{"compound": "Cr5MgS8", "space_group": "I-4m2", "method": "r2SCAN meta-GGA", "net magnetic moment μ [μ_B/atom]": 1.14}
{"compound": "ScGeSe", "space_group": "P4/nmm", "method": "r²SCAN+rVV10", "net magnetic moment μ [μ_B/atom]": 0.00}
{"compound": "Sc2Ti3Si4", "space_group": "Pnma", "method": "r2SCAN meta-GGA", "remark": "the magnetic order is undecided", "net magnetic moment μ [μ_B/atom]": 0.13}
{"compound": "BeZn2P6", "space_group": "Pna21", "method": "r2SCAN meta-GGA", "net magnetic moment μ [μ_B/atom]": 0.00}
{"compound": "Nd2B2C2TeSe", "space_group": "Aea2", "method": "r²SCAN+rVV10", "remark": "4f moments left out", "net magnetic moment μ [μ_B/atom]": 0.00}
{"compound": "Hf4AlN2", "space_group": "Cmcm", "method": "r²SCAN+rVV10", "net magnetic moment μ [μ_B/atom]": 0.00}
{"compound": "In6CdHgGe6Sb2O28", "space_group": "R-3m", "method": "r2SCAN meta-GGA", "net magnetic moment μ [μ_B/atom]": 0.00}
{"compound": "Pb2BaF6", "space_group": "Immm", "method": "r²SCAN+U", "net magnetic moment μ [μ_B/atom]": 0.00}